Simulation summary

crystal  symmetry  system  functional  remark  result
Mo3Se4  R-3  r2SCAN structure  LAK  -  ballistic conductance per area (across the (0001) plane) 0.0795 ×10¹⁵ S/m²; ballistic conductance per area (across the (10-10) plane) 0.103 ×10¹⁵ S/m²; ballistic conductance per area (across the (11-20) plane) 0.102 ×10¹⁵ S/m²; ballistic conductance per area (across the (10-11) plane) 0.0925 ×10¹⁵ S/m²
clean Ru(0001)  -  tricarbonyl(1,3-cyclohexadiene)ruthenium adsorbed on a full inhibitor layer of butanethiol (bound by BuSH → C4H9S* + ½ H2; 5.7 per nm²), surface cell area 1.57 nm²  r2SCAN+rVV10  not checked against measurements  molecular adsorption energy (negative if bound) -0.47 eV
amorphous In-Ga-Zn oxide (In:Ga:Zn = 2:2:1)  -  In atom (bonded to 6 O; 2.95 Å from the defect) at interstitial H (charge -1; as a hydroxyl; nearest metals Zn at 2.5 Å, In at 2.7 Å, Zn at 2.7 Å, In at 3.0 Å and Ga at 3.1 Å)  HSE06 on r2SCAN geometries  such values missed their lab check, which had only other elements; a learned potential made the glass; metals trap two of the electrons, and in HSE06 such forms are almost never as stable as charge +1  quadrupole coupling C_Q of ¹¹⁵In -241 MHz
low-density a-InGaZnO4 (ρ = 5.53 g/cm³)  -  O atom (neighbours Ga at 1.93 Å (which has 4 O), Zn at 2.01 Å (4 O), Zn at 2.08 Å (4 O), In at 2.18 Å (5 O); 2.56 Å from the defect) at an O vacancy holding two H (charge 0; as two H on metals; the missing O was bonded to 3 In and 1 Ga; nearest metals Ga at 1.9 Å, In at 2.3 Å, In at 2.4 Å, In at 2.8 Å and In at 3.6 Å)  DFT-r2SCAN  such values missed their lab check; a learned potential made the glass; includes a lasting rearrangement of the glass; the sign means little, as η is near 1  quadrupole coupling C_Q of ¹⁷O -2.35 MHz; field-gradient asymmetry η 0.94